## Al3 Fe1 Ga1 Pd3 (R3m)
DFT-r2SCAN results
maximum atomic magnetic moment μ_max: 2.13 μB
saturation magnetic polarisation Js: 0.00 T
magnitude of the spin polarization at the Fermi level: 0.00 %
E(lowest non-FM order) − E(FM): -45 meV per magnetic atom

## Cd1 Fe2 S4 (P3̄m1)
r2SCAN+rVV10 results
incompressibility: 43 GPa

## TiO₂-II (110) surface (Pbcn)
DFT-r2SCAN results
specific surface energy: 1.12 J m-2
experiment: TiO2 (rutile, P42/mnm): mean surface energy 2.2 J/m² (surface enthalpy)

## LiZnP (F-43m)
LAK results
computed smallest direct gap: 2.58 eV

## Cr1 I1 Se1 (P3m1)
r2SCAN+rVV10 results
formation enthalpy: -0.70 eV per atom

## Li1 Mo1 O2 (Fd3̄m)
r2SCAN+U results
maximum atomic magnetic moment μ_max: 1.70 μB
saturation magnetic polarisation Js: 0.00 T
E(lowest non-FM order) − E(FM): -260 meV per magnetic atom

## B8 Rh6 Y3 Zr4 (P6/mmm)
DFT-r2SCAN results
net spin moment: 0.00 Bohr magnetons per atom

## Co1 N4 Nb1 Sr3 (P4̄2m)
DFT-r2SCAN results
remark: the magnetic order is undecided
net spin moment: 0.22 Bohr magnetons per atom

## B-site ordered inverse spinel NiFe₂O₄ (P4₁22)
r2SCAN+U results
mass per unit volume: 5.34 g/cm3
energy relative to the most stable decomposition products: -32 meV/atom
experiment: NiFe2O4 (spinel, Fd-3m): density 5.24 g/cm³ (X-ray density)

## RuSe2 (Pa-3), (100) surface
r2SCAN+rVV10 results
ionization potential (IP): 5.20 eV

## Ca1 H6 Pt1 (F4̄3m)
DFT-r2SCAN results
modulus of elasticity in shear: 14 GPa
modulus of elasticity: 37 GPa

## Ni4 O8 Sr1 (R3̄m)
r2SCAN+U results
formation enthalpy: -1.26 eV per atom

## Fe11 O16 (Cc)
r2SCAN+U results
computed Eg: 0.73 eV

## Sr3LaScN4 (P-1)
DFT-r2SCAN results
computed smallest direct gap: 1.35 eV

## C2 Mo3 Tc1 (Pc)
DFT-r2SCAN results
mass per unit volume: 9.29 g/cm3
energy relative to the most stable decomposition products: 43 meV/atom
atomization energy per atom: 6.47 eV per atom
electronic density of states at the Fermi level N(EF): 0.64 per eV per atom

## Mg1 S6 Sc2 Ta1 (P1̄)
r2SCAN+rVV10 results
net spin moment: 0.00 Bohr magnetons per atom

## Ga2 Ni1 O4 (Imma)
r2SCAN+U results
maximum atomic magnetic moment μ_max: 1.69 μB
saturation magnetic polarisation Js: 0.00 T
E(lowest non-FM order) − E(FM): -6.2 meV per magnetic atom

## Ba5CuC2O2 (Pm)
DFT-r2SCAN results
formation enthalpy: -1.11 eV per atom

## C2 Hf3 N1 (P3̄m1)
DFT-r2SCAN results
formation enthalpy: -1.42 eV per atom

## Mo1 Na1 O2 (101̄7) surface (R3̄m)
DFT-r2SCAN results
specific surface energy: 0.18 J m-2

## Mg3 O4 V1 (I4₁32)
r2SCAN+U results
net spin moment: 0.00 Bohr magnetons per atom

## ε-ZrH₂ (I4/mmm)
DFT-r2SCAN results
net spin moment: 0.00 Bohr magnetons per atom

## Cu2 O7 Pb2 (Fd3̄m)
r2SCAN+U results
formation enthalpy: -0.69 eV per atom

## YMo (R-3m)
DFT-r2SCAN results
formation enthalpy: 0.31 eV per atom

## Zr2RuO6 (Pc)
DFT-r2SCAN results
mean atomic volume: 11.1 Å3/atom

## FeP3N6 (Ibam)
r2SCAN+rVV10 results
net spin moment: 0.00 Bohr magnetons per atom

## Cu1 Ga2 Si2 (P3̄m1)
DFT-r2SCAN results
mean atomic volume: 19.2 Å3/atom

## ZnHf2O5 (Cc)
DFT-r2SCAN results
formation enthalpy: -3.18 eV per atom

## Cu1 Ga2 Mn4 Zn1 (R3̄m)
DFT-r2SCAN results
mean atomic volume: 14.1 Å3/atom

## Au2VSb (P21/m)
r2SCAN+rVV10 results
formation enthalpy: -0.05 eV per atom

## Li2 Mn3 O10 Si3 (101̄) surface (C2/c)
DFT-r2SCAN results
ionization potential (IP): 4.31 eV

## Mn1 O1 S3 Sr2 (P1)
DFT-r2SCAN results
formation enthalpy: -2.01 eV per atom